First-principles data

* H-passivated Si(100)-2×1 surface made up of H–Si–Si–H dimers, band of the symmetric Al-C stretch of CH3 bonded to Al (mixed with the rock of CH3 bonded to Al; one mode per cell) at the reacting site after the step Si-H* + AlMe3 → Si-AlMe2* + CH4, 1.2 nm² surface cell: r2SCAN+rVV10 (remark: the product may have lower forms) mean internuclear distance r of the bonds taking part in the stretch 1.951 angstrom, Cartesian interatomic force constant along the bond 12.2 eV/Å², portion of the band attributable to the stated motion 64 %
* α-cristobalite SiO2(101) with 4.9 single silanols per nm², band of the antisymmetric Si-O stretch of O bonded to two Si (one mode per cell) at the reacting site after the step O-SiH3* + H2O → O-SiH2(OH)* + H2 (earlier: SiH3(NiPr2) binds at O-H and loses NiPr2 as HNiPr2), 1.6 nm² cell: PBEsol (remark: the product may have lower forms) mean internuclear distance r of the bonds taking part in the stretch 1.622 angstrom
* Ge(100)-(2×1), with one H on each dimer atom, band of the Ge-H stretch of GeH bonded to three Ge (one mode per cell) at the reacting site before the step Ge-H* + HfCl4 → Ge-Cl* + HfHCl3, 1.3 nm² cell: PBEsol mean internuclear distance r of the bonds taking part in the stretch 1.549 angstrom
* β-Si3N4(0001) with 6.0 NH2 and 6.0 NH per nm², band of the Si-N stretch of NH2 bonded to Si (mixed with the motion of the slab's own bonds; skeletal bend at Si bonded to four N; 9 modes per cell), 1.5 nm² cell: rev-vdW-DF2 mean internuclear distance r of the bonds taking part in the stretch 1.741 angstrom
* bare Ru(0001) surface, band of the Al-Cl stretch of Cl bonded to Al (one mode per cell) at the reacting site after the step AlCl3 → AlCl2* + Cl*, 1.0 nm² surface cell: rev-vdW-DF2 (remark: the product may have lower forms) mean internuclear distance r of the bonds taking part in the stretch 2.111 angstrom
* chlorinated α-Al2O3(0001), with 5.1 terminal Cl and 5.1 bridging OH per nm², band of the antisymmetric Al-O stretch of OH bonded to three Al (mixed with the skeletal bend at OH bonded to three Al; motion of the slab's own bonds; 7 modes per cell), 1.4 nm² surface cell: r2SCAN+rVV10 mean internuclear distance r of the bonds taking part in the stretch 1.845 angstrom, Cartesian interatomic force constant along the bond 8.7 eV/Å², portion of the band attributable to the stated motion 53 %